ferroelectric orthorhombic HfO2 (under biaxial strain of +2% in the (001) plane) was studied in SevenNet-0 (machine-learned potential), where its ΔE vs. the undeformed cell equals 11.24 meV/atom and its avg. in-plane stress (+ = tension) equals 7.407 GPa. CdS [P63mc] ([11-20]–[1-100] shear strain: +1.2%) was studied in Stillinger-Weber (force field), where its ΔE vs. the undeformed cell equals 0.468 meV/atom and its shearing stress (τ) equals 0.504 GPa. Within PET-OMat-S (machine-learned potential), LiMnPO4 [Pnma] (-3% uniaxial strain along [001]) (remark: not the ground state) is found to have a ΔE vs. the undeformed cell of 4.283 meV/atom and an axial stress under uniaxial loading (tensile positive) of -4.147 GPa. AgO4I [I-42m] (under biaxial strain of +1% in the (001) plane) was studied in vdW-DF-C09, where its ΔE vs. the undeformed cell equals 0.855 meV/atom and its avg. in-plane stress (+ = tension) equals 0.905 GPa. Within PBE+D3(BJ), ZrSn3S8 [C2/m] (+1% axial strain in the [010] direction) is found to have a ΔE vs. the undeformed cell of 0.809 meV/atom and an axial stress under uniaxial loading (tensile positive) of 1.171 GPa. Within r2SCAN, hexagonal diamond Si [P63/mmc] ((0001) plane strained biaxially by -2.25%, remaining dimensions unchanged) is found to have a ΔE vs. the undeformed cell of 16.99 meV/atom and an avg. in-plane stress (+ = tension) of -6.253 GPa. ordered Ba0.5Sr0.5TiO3 [Fm-3m] (under biaxial strain of -1.2% in the (001) plane) was studied in PBEsol, where its ΔE vs. the undeformed cell equals 4.313 meV/atom and its avg. in-plane stress (+ = tension) equals -4.722 GPa. Within r2SCAN, ordered Cd0.25Zn0.5Hg0.25Se0.5Te0.5 [Cmm2] ([010]–[100] shear strain: +4.5%) is found to have a ΔE vs. the undeformed cell of 2.241 meV/atom and a shearing stress (τ) of 0.535 GPa. ordered PtS0.75SeTe0.25 [Pm] (under biaxial strain of +2% in the (001) plane) was studied in rev-vdW-DF2, where its ΔE vs. the undeformed cell equals 4.599 meV/atom and its avg. in-plane stress (+ = tension) equals 1.735 GPa. Within PET-OMat-S (machine-learned potential), Ag3Cd [Pnnm] (under biaxial strain of -0.5% in the (100) plane) is found to have a ΔE vs. the undeformed cell of 0.280 meV/atom and an avg. in-plane stress (+ = tension) of -0.486 GPa. Within MACE-MPA-0 (machine-learned potential), KSbS2 [C2/c] (+1.12% shear strain between [001] and [010]) is found to have a ΔE vs. the undeformed cell of 0.049 meV/atom and a shearing stress (τ) of 0.048 GPa. La2Ti2O7 pyrochlore (ε = +1.5% along [110], all other strain components zero) was studied in CHGNet 0.3.0 (machine-learned potential), where its ΔE vs. the undeformed cell equals 2.338 meV/atom and its axial stress under uniaxial loading (tensile positive) equals 3.557 GPa. Within MACE-MPA-0 (machine-learned potential), WB4 [Immm] ((001) plane strained biaxially by +1.5%, remaining dimensions unchanged) is found to have a ΔE vs. the undeformed cell of 6.547 meV/atom and an avg. in-plane stress (+ = tension) of 7.967 GPa. Within SevenNet-0 (machine-learned potential), Fe5Co3 [Cmmm] (+1.5% biaxial strain in the (001) plane) (remark: doubtful: it relaxed to a cell whose proportions differ from the given one's by over 8%) is found to have a ΔE vs. the undeformed cell of 3.800 meV/atom and an avg. in-plane stress (+ = tension) of 3.694 GPa. CoNiGeSi [P21] (under biaxial strain of -1.5% in the (100) plane) was studied in MS2 (remark: doubtful: it includes the strain energy of another functional's geometry), where its ΔE vs. the undeformed cell equals -5.958 meV/atom. Within PBE, ordered PbS0.5Se0.5 [R-3m] (under biaxial strain of +0.75% in the (0001) plane) is found to have a ΔE vs. the undeformed cell of 0.709 meV/atom and an avg. in-plane stress (+ = tension) of 0.550 GPa.